compound; symmetry; system; method; remark; result
In6Al2P7Sb; R3m, no. 160; v_In⁰ defect (site 6 of 6), 48 atoms/cell; LC-ωPBE; doubtful: the run may have ended in a false, metastable or unconverged electronic or spin state; "theoretical gap between filled and empty levels 0.000 eV; net spin moment of the cell 1 μB; largest spin moment on one atom 0.570 μB"
Ga5Al3N7P; P3m1, no. 156; -; DFT-LDA; -; theoretical gap between filled and empty levels 0.000 eV
Sr3HfFe2O9; P-3m1, no. 164; v_Sr⁰ defect (site 2 of 2), 45 atoms/cell; r²SCAN; -; theoretical gap between filled and empty levels 0.000 eV
K2CdSn; Cmcm, no. 63; Sb_Cd defect, sublattice concentration 1/8; HSE; -; theoretical gap between filled and empty levels 0.000 eV
Cu2ZnSnS3Se; P1, no. 1; Te_S defect (site 2 of 3), sublattice concentration 1/12; DFT-LDA; -; theoretical gap between filled and empty levels 0.025 eV
orthorhombic perovskite KNbO3; -; N_O defect (5-fold site), sublattice concentration 1/24; HSE; -; "theoretical gap between filled and empty levels 1.871 eV; net spin moment of the cell 1 μB; largest spin moment on one atom 0.693 μB"
ZnPo; F-43m; Ga substituting for Zn, 1 in 16; HSE; doubtful: the cell isn't fully relaxed; theoretical gap between filled and empty levels 0.000 eV
Sn3GeSi2N8; R3m, no. 160; Si_N⁰ defect (next to 1 Ge), 28 atoms/cell; r²SCAN; -; theoretical gap between filled and empty levels 0.000 eV
TaNb3AsP3; C2, no. 5; -; WC; -; theoretical gap between filled and empty levels 0.000 eV
YAl3C3; P63/mmc; In substituting for Al (3-fold site), 1 in 18; GGA-PBEsol; -; theoretical gap between filled and empty levels 0.000 eV
ZrBr2I2; P-1; neutral Cu interstitial, 30-atom cell; PBE0; -; "theoretical gap between filled and empty levels 1.763 eV; net spin moment of the cell 1 μB; largest spin moment on one atom 0.328 μB"
GeTe; P4/m, no. 83; Pb_Ge defect (5-fold site), sublattice concentration 1/16; r²SCAN; -; theoretical gap between filled and empty levels 0.000 eV
FePO4; P-1, no. 2; v_Fe⁰ defect, 36 atoms/cell; HLE16; doubtful: the run may have ended in a false, metastable or unconverged electronic or spin state; theoretical gap between filled and empty levels 0.266 eV
RbAu3Si; R3, no. 146; Kr_i⁰ defect, 35 atoms/cell; HSE; -; theoretical gap between filled and empty levels 0.000 eV
Ag3VTe4; Pmn2_1, no. 31; I_Te defect (site 3 of 3), sublattice concentration 1/16; HSE; -; "theoretical gap between filled and empty levels 0.075 eV; net spin moment of the cell 1 μB; largest spin moment on one atom 1.937 μB"
CdHg2Te3; P3m1; Au substituting for Hg (site 3 of 4), 1 in 12; HSE; -; theoretical gap between filled and empty levels 0.000 eV
CsMg4SbBi2; P4/mmm, no. 123; Bi_i⁰ defect, 32 atoms/cell; HSE; -; theoretical gap between filled and empty levels 0.000 eV
Mn2CoAl; F-43m, no. 216; Ga_Mn defect (next to 4 Co and 4 Mn), sublattice concentration 1/16; HSE; doubtful: the moment doesn't fit the electron count, so bands are partly filled on this k-mesh; "theoretical gap between filled and empty levels 0.000 eV; net spin moment of the cell 62.77 μB; largest spin moment on one atom 3.783 μB"
In6Al2P5Sb3; Pm, no. 6; -; optPBE-vdW; -; theoretical gap between filled and empty levels 0.000 eV
LiOsF6; R-3; -; B1WC; -; "theoretical gap between filled and empty levels 2.990 eV; largest spin moment on one atom 2.269 μB"
orthorhombic Cu2ZnSiSe4; -; Bi_Se defect (site 3 of 3), sublattice concentration 1/16; DSH; -; "theoretical gap between filled and empty levels 1.018 eV; net spin moment of the cell 1 μB; largest spin moment on one atom 0.231 μB"
double perovskite LiLa2MoO6; -; v_Mo⁰ defect, 40 atoms/cell; HSE03; -; "theoretical gap between filled and empty levels 1.266 eV; net spin moment of the cell 2 μB; largest spin moment on one atom 0.774 μB"
cinnabar-type HgSe; P3_221, no. 154; Si_Se defect, doped with 8.33% silicon; HSE06+D3(BJ); -; theoretical gap between filled and empty levels 0.508 eV
SrTi2Nb2O6; P4/mmm, no. 123; -; SCAN; -; theoretical gap between filled and empty levels 0.000 eV
MgS2O7; P-1, no. 2; vanadium atom occupying a S lattice site (4-fold site), sublattice concentration 1/8; GW (G0W0@r2SCAN); -; theoretical gap between filled and empty levels 3.689 eV
GeSi7; C2/m, no. 12; v_Si⁰ defect (site 1 of 7), 48 atoms/cell; vdW-DF3-opt2; -; theoretical gap between filled and empty levels 0.000 eV
Ba4SrAu2O8; I4/mmm, no. 139; Sr_i⁰ defect, 30 atoms/cell; r2SCAN0; -; "theoretical gap between filled and empty levels 1.925 eV; net spin moment of the cell 2 μB; largest spin moment on one atom 0.494 μB"
In3Ga4Sb7; P1, no. 1; v_Ga⁰ defect (site 1 of 4), 28 atoms/cell; rev-vdW-DF2; -; theoretical gap between filled and empty levels 0.000 eV
FeSi-type CoSi; -; Mn_Si defect, sublattice concentration 1/16; r²SCAN; -; theoretical gap between filled and empty levels 0.000 eV
Cu2CdSnSe3Te; Cm, no. 8; -; HSE; -; theoretical gap between filled and empty levels 0.576 eV
CuSiO3; Pmma, no. 51; -; r2SCAN0; not the ground state; "theoretical gap between filled and empty levels 5.402 eV; largest spin moment on one atom 0.782 μB"
trigonal GeSb4Te7; -; Ti_Ge defect, sublattice concentration 1/4; r2SCAN+rVV10; doubtful: the moment doesn't fit the electron count, so bands are partly filled on this k-mesh; theoretical gap between filled and empty levels 0.000 eV